HSEsol predicts that hexagonal Ga3Cu2Sr in P6/mmm, no. 191 has a density of states within about 0.2 eV of the Fermi energy of 0.268 states/eV per atom.
hybrid DFT (HSE06) gives TiCuZn in P4mm (on the lattice of TiRhZn) a density of states within about 0.2 eV of the Fermi energy of 0.402 states/eV per atom, a spin polarization around the Fermi energy of 21.76 % and a maximum local spin moment of 0.875 μ_B.
r2SCAN+SOC predicts that Heusler GaNi2Ta has a density of states within about 0.2 eV of the Fermi energy of 0.525 states/eV per atom.
MN15-L gives orthorhombic Zr3MgN in Pmmm, no. 47 (-3.6% uniaxial strain along [100], other dimensions held) a density of states within about 0.2 eV of the Fermi energy of 0.610 states/eV per atom.
mBEEF gives Ti2Nb4N3 in Cm a density of states within about 0.2 eV of the Fermi energy of 0.347 states/eV per atom.
DFT (r2SCAN) gives rhombohedral AgInAu in R-3m, no. 166 a density of states within about 0.2 eV of the Fermi energy of 0.341 states/eV per atom, a C11 of 115.1 GPa, a C12 of 75.63 GPa, a C13 of 67.20 GPa, a C33 of 74.71 GPa and a C44 of -12.44 GPa.
r2SCAN+SOC gives IrGa2 in Immm (on the lattice of IrAl2) a density of states within about 0.2 eV of the Fermi energy of 0.179 states/eV per atom and a Fermi-surface average of vF of 8.178 10⁵ m/s.
WC gives tetragonal molybdenum monophosphide in I41md, no. 109 a density of states within about 0.2 eV of the Fermi energy of 0.611 states/eV per atom and a Fermi-surface average of vF of 3.949 10⁵ m/s.
rVV10 gives Zr3S4Te2 in P-3m1 (at 1.5 GPa) a density of states within about 0.2 eV of the Fermi energy of 0.278 states/eV per atom.
LDA (VWN) predicts that TaTiNb4Si4 in P4/m (+1% biaxial strain in the (001) plane) has a density of states within about 0.2 eV of the Fermi energy of 0.580 states/eV per atom.
optB86b-vdW predicts that TiIr7 in Fm-3m (+2% biaxial strain in the (001) plane) has a density of states within about 0.2 eV of the Fermi energy of 0.682 states/eV per atom, an energy relative to the unstrained structure of 19.75 meV per atom and a ⟨σ∥⟩ (tension positive) of 10.73 GPa.
optB88-vdW gives monoclinic MoTeS4 in P2/m, no. 10 (+1% biaxial strain in the (100) plane) a density of states within about 0.2 eV of the Fermi energy of 0.787 states/eV per atom and a maximum local spin moment of 0.000 μ_B.
HISS predicts that hexagonal Ni5Mo in P-62m, no. 189 has a density of states within about 0.2 eV of the Fermi energy of 0.533 states/eV per atom.
EV93 gives orthorhombic CuIrCa2N2 in Pmmm, no. 47 a density of states within about 0.2 eV of the Fermi energy of 0.315 states/eV per atom.
hybrid DFT (HSE06) gives rhombohedral NiB4 in R-3m, no. 166 a density of states within about 0.2 eV of the Fermi energy of 0.102 states/eV per atom, a modulus of rigidity (Hill average) of 179.6 GPa, an E_VRH of 439.3 GPa, a C11 of 438.0 GPa, a C12 of 122.8 GPa and a C13 of 184.4 GPa.
HISS predicts that trigonal MgZn6Y2 in P-3m1, no. 164 has a density of states within about 0.2 eV of the Fermi energy of 0.559 states/eV per atom.
HISS gives tetragonal PdPtAgTa in I-4m2, no. 119 a density of states within about 0.2 eV of the Fermi energy of 0.731 states/eV per atom and a Fermi-surface average of vF of 2.877 10⁵ m/s.
DFT (PBEsol) predicts that tetragonal Ir2Nb2Ca in I4/mmm, no. 139 has a density of states within about 0.2 eV of the Fermi energy of 0.526 states/eV per atom, a modulus of rigidity (Hill average) of 53.62 GPa, an E_VRH of 144.7 GPa, a C11 of 242.4 GPa, a C12 of 127.2 GPa and a C13 of 120.3 GPa.
hybrid DFT (HSE06) gives orthorhombic CuIrMoV in Pmmm, no. 47 a density of states within about 0.2 eV of the Fermi energy of 0.446 states/eV per atom, a Fermi-surface average of vF of 5.694 10⁵ m/s, a modulus of rigidity (Hill average) of 112.7 GPa, an E_VRH of 296.0 GPa, a VRH Poisson's ratio of 0.313 and a longitudinal acoustic velocity (polycrystalline average) of 5.768 km s⁻¹.
hybrid DFT (HSE06) predicts that tetragonal SnMoW in I4/mmm, no. 139 (-0.5% biaxial strain in the (001) plane) has a density of states within about 0.2 eV of the Fermi energy of 0.219 states/eV per atom, an energy relative to the unstrained structure of 1.282 meV per atom and a ⟨σ∥⟩ (tension positive) of -1.987 GPa.
DFT (r2SCAN) gives tetragonal CuRhIr2 in I-4m2, no. 119 (on the lattice of Ir2RhPt) a density of states within about 0.2 eV of the Fermi energy of 1.048 states/eV per atom, a Fermi-surface average of vF of 3.609 10⁵ m/s, a ħω_p (directional average) of 5.630 eV, a basal-plane Drude plasma energy ħω_p of 6.482 eV, a free-carrier plasma energy in the c direction of 3.326 eV and a direction-averaged ρλ of 7.116 10⁻¹⁶ Ω m².
DFT (PBEsol) predicts that tetragonal Sn2Ru in I4/mcm, no. 140 (+0.8% biaxial strain in the (100) plane) has a density of states within about 0.2 eV of the Fermi energy of 0.646 states/eV per atom, an energy relative to the unstrained structure of 1.851 meV per atom and a ⟨σ∥⟩ (tension positive) of 1.913 GPa.
WC gives Sc2PdAu in Fm-3m a density of states within about 0.2 eV of the Fermi energy of 0.782 states/eV per atom and a Fermi-surface average of vF of 5.166 10⁵ m/s.
DFT (PBEsol) gives hexagonal ordered Mo0.5W0.5N in P-6m2, no. 187 (on the lattice of ZrWN2) a density of states within about 0.2 eV of the Fermi energy of 0.772 states/eV per atom and a Fermi-surface average of vF of 4.154 10⁵ m/s.